First-principles data

formula & space group & theory & result \\
\hline
Y2Pt2Au & P4/mbm & r2SCAN & nearest neighbours (Y–Pt) 2.81 Å; nearest neighbours (Pt–Au) 2.97 Å \\
strontium zinc germanide (Sr3Zn3Ge2) & Cmcm & r2SCAN & nearest neighbours (Zn–Ge) 2.50 Å; nearest neighbours (Sr–Zn) 3.19 Å; nearest neighbours (Sr–Ge) 3.26 Å \\
francium silver americium iodide (Fr2AgAmI6) & Fm-3m & r2SCAN+rVV10 & nearest neighbours (Ag–I) 2.97 Å; nearest neighbours (Am–I) 3.07 Å; nearest neighbours (Fr–I) 4.27 Å \\
Zr2RhPt5 & Pbam & r2SCAN & nearest neighbours (Zr–Rh) 2.79 Å; nearest neighbours (Zr–Pt) 2.80 Å; nearest neighbours (Pt–Pt) 2.82 Å \\
strontium copper arsenide (SrCuAs) & P-6m2 & r2SCAN & nearest neighbours (Cu–As) 2.43 Å; nearest neighbours (Sr–Cu) 3.27 Å \\
potassium strontium lead oxide (K2SrPbO4) & P2/m & r2SCAN & nearest neighbours (Pb–O) 2.15 Å; nearest neighbours (Sr–O) 2.49 Å; nearest neighbours (K–O) 2.69 Å \\
Ac3ScP2N6 & P-3m1 & r2SCAN & nearest neighbours (P–N) 1.68 Å; nearest neighbours (Sc–N) 2.20 Å; nearest neighbours (Ac–N) 2.68 Å \\
Ca-Mg-Rh compound Ca2MgRh3 & P63/mmc & r2SCAN & nearest neighbours (Rh–Rh) 2.66 Å; nearest neighbours (Mg–Rh) 2.67 Å; nearest neighbours (Ca–Ca) 3.05 Å \\
Co-Rh-Ga compound CoRh2Ga3 & P4/mmm & r2SCAN & nearest neighbours (Co–Ga) 2.50 Å; nearest neighbours (Rh–Ga) 2.59 Å \\
Zr-Ru-Ag compound Zr5Ru4Ag & P4/mmm & r2SCAN & nearest neighbours (Zr–Ru) 2.82 Å; nearest neighbours (Zr–Ag) 3.00 Å \\
CsRbBeI4 & P21/m & r2SCAN+rVV10 & nearest neighbours (Be–I) 2.41 Å; nearest neighbours (Rb–I) 3.59 Å; nearest neighbours (Cs–I) 3.85 Å \\
C5H5ClN4 & Cmce & r2SCAN+rVV10 & nearest neighbours (H–N) 1.06 Å; nearest neighbours (C–H) 1.08 Å; nearest neighbours (C–N) 1.31 Å; nearest neighbours (H–Cl) 1.96 Å \\